Computed values

CaO6RhY2 [P21/c, monoclinic] by r²SCAN → volume 12.5 Å³/atom
BFe2Ni [I-4, tetragonal] by r²SCAN → volume 9.7 Å³/atom
HgMg3O4 [Pmn21, orthorhombic] by r²SCAN → volume 13.1 Å³/atom
Al2Ni6Zr3 [Im-3m, cubic] by r²SCAN → volume 14.2 Å³/atom
In2Se6Ta3 [R32, rhombohedral] by r²SCAN → volume 24.6 Å³/atom
La3Rb4S8Y [R-3m, rhombohedral] by r2SCAN+rVV10 → volume 29.5 Å³/atom
O5Pb2Pu [C2/m, monoclinic] by r2SCAN+U → volume 17.0 Å³/atom
DyLa2Te6Tl3 [C2/m, monoclinic] by r2SCAN+rVV10 → volume 36.2 Å³/atom